When a neutral Ge vacancy (site 2 of 2) in SiGe<sub>2</sub>N<sub>4</sub> [P2<sub>1</sub>/m, #11] (pure-element reservoirs, 28-atom supercell) is calculated with PBEsol, the energy of formation is 9.6 eV.

When a neutral Ga vacancy (next to 4 Sb) in Ga2Al3AsSb4 [Cm] (30-atom cell, from the pure elements) is calculated with PET-OMat-S (machine-learned potential), the energy of formation is 2.1 eV.

We ran PBE+D3(BJ) on a neutral W vacancy in WMoS2Se2 [P-6m2] (24-atom cell, from the pure elements) and found that its energy of formation is 6.3 eV.

We ran r2SCAN on a neutral Ni vacancy in LaNiSi [I4<sub>1</sub>md, #109] (pure-element reservoirs, 30-atom supercell) (remark: doubtful: it includes the strain energy of another functional's geometry) and found that its energy of formation is 1.2 eV.

When a neutral Nb vacancy (next to 6 P) in ordered Ta<sub>0.25</sub>Nb<sub>0.75</sub>As<sub>0.25</sub>P<sub>0.75</sub> [Pmm2, #25] (pure-element reservoirs, 32-atom supercell) is calculated with PBE (remark: doubtful: it includes the strain energy of another functional's geometry), the energy of formation is 4.4 eV.

When a neutral single vacancy in 3C-Ag (pure-element reservoirs, 27-atom supercell) is calculated with MACE-MPA-0 (machine-learned potential), the energy of formation is 0.8 eV. In the lab, Ag (Fm-3m) shows a vacancy formation energy of 1.1 eV (average of experimental values).

We ran r2SCAN on a neutral Cl vacancy in CoCl<sub>2</sub> [C2/m, #12] (cobalt-rich, 36 atoms/cell) (remark: doubtful: it includes the strain energy of another functional's geometry) and found that its energy of formation is 1.3 eV.

We ran MACE-MPA-0 (machine-learned potential) on neutral antisite In on the Ga sublattice (site 2 of 2) in InGa<sub>2</sub>Al<sub>3</sub>N<sub>6</sub> [Cm, #8] (pure-element reservoirs, 36-atom supercell) and found that its energy of formation is 1.3 eV.

When the neutral Cs self-interstitial in vacancy-ordered double perovskite Cs<sub>2</sub>MoCl<sub>6</sub> [Fm-3m, #225] (pure-element reservoirs, 36-atom supercell) is calculated with r2SCAN (remark: doubtful: it includes the strain energy of another functional's geometry), the energy of formation is -2.8 eV.

When neutral antisite Cd on the Sn sublattice (site 2 of 2) in ordered Mg<sub>0.5</sub>Cd<sub>0.5</sub>SnO<sub>3</sub> [R3, #146] (pure-element reservoirs, 40-atom supercell) is calculated with PBEsol, the energy of formation is 5.3 eV.

We ran PBEsol on a neutral S vacancy (site 1 of 4) in NbWMo<sub>2</sub>S<sub>8</sub> [Pmm2, #25] (pure-element reservoirs, 24-atom supercell) (remark: doubtful: it includes the strain energy of another functional's geometry) and found that its energy of formation is 3.3 eV.

We ran r2SCAN on a neutral Pb vacancy in Na2CdPb [F-43m] (32-atom cell, from the pure elements) (remark: doubtful: it includes the strain energy of another functional's geometry) and found that its energy of formation is 1.3 eV.

When neutral antisite In on the Ga sublattice (site 4 of 4) in InGa<sub>2</sub>N<sub>3</sub> [P3m1, #156] (pure-element reservoirs, 36-atom supercell) is calculated with SevenNet-0 (machine-learned potential), the energy of formation is 1.1 eV.

When neutral H at an interstitial site in YNbO<sub>4</sub> [P2/c, #13] (pure-element reservoirs, 24-atom supercell) is calculated with PBE, the energy of formation is 1.7 eV.

We ran LDA on a neutral N vacancy (site 2 of 2) in MoN [P31c, #159] (nitrogen-rich, 48 atoms/cell) and found that its energy of formation is 2.5 eV.

When a neutral W vacancy (site 1 of 2) in a sheet of W<sub>2</sub>MoS<sub>6</sub> (pure-element reservoirs, 27-atom supercell) is calculated with PBE, the energy of formation is 6.8 eV.

When a neutral O vacancy (3-fold site) in ordered Sn<sub>0.5</sub>Si<sub>0.5</sub>O<sub>2</sub> [Cmmm, #65] (pure-element reservoirs, 24-atom supercell) is calculated with PBE, the energy of formation is 3.5 eV.

We ran PBE on a neutral Na vacancy in C15 NaPt2 [Fd-3m] (24-atom cell, Pt-rich) and found that its energy of formation is 1.2 eV.

When a neutral Zn vacancy in ordered Mg<sub>0.5</sub>Zn<sub>0.5</sub>O [R-3m, #166] (in-plane biaxial strain of -3%, (0001) orientation (pseudocubic {111}), 28-atom simulation cell, elemental phases as reference) is calculated with PBEsol, the energy of formation is 4.8 eV.

When a neutral In vacancy in zinc-blende InSb [F-43m] (32-atom cell, In-rich) is calculated with PBE (remark: doubtful), the energy of formation is 2.0 eV.

When a neutral Ru vacancy in RuCoAl<sub>2</sub> [P4/mmm, #123] (pure-element reservoirs, 32-atom supercell) is calculated with r2SCAN, the energy of formation is 1.9 eV.

When a neutral Sb interstitial in Al5As4Sb [I-4m2] (30-atom cell, from the pure elements) is calculated with PBEsol, the energy of formation is 3.6 eV.

When a neutral Si-on-Ge antisite (site 6 of 6) in Ge3Si [P3m1] (32-atom cell, Si-rich) is calculated with PBE (remark: doubtful: it includes the strain energy of another functional's geometry), the energy of formation is 0.0 eV.

We ran vdW-DF-C09 on a neutral O vacancy (next to 1 O, 2 Si and 1 Sn) in ordered Sn<sub>0.25</sub>Si<sub>0.75</sub>O<sub>2</sub> [Cmmm, #65] (pure-element reservoirs, 24-atom supercell) and found that its energy of formation is 3.8 eV.